First-principles data

r2SCAN ΔSCF on r2SCAN+rVV10 geometries predicts that a surface Si atom (bonded to 3 Si, and to F of the adsorbate; 3.2 Å below the adsorbate-free surface's top heavy atom) beside reacted NF3 (split into N (on Si) and 3 × F (on Si)) on Cl-terminated Si(100)-(2×1) (one Cl per dimer atom) (adsorbate coverage of 0.85 per nm²) (remark: other products may be lower) has a Si 2p3/2 core-level binding energy (CLBE, from the surface's pre-adsorption vacuum level, aligned to one measured peak) of 106.11 eV, an EB(Si 2p3/2) − EB(substrate Si 2p3/2) of 1.19 eV, a Si 2p3/2 core-level shift excluding final-state screening, relative to the same line of the substrate of 0.86 eV and a ΔBE_final(Si 2p3/2) vs. substrate peak of 0.33 eV.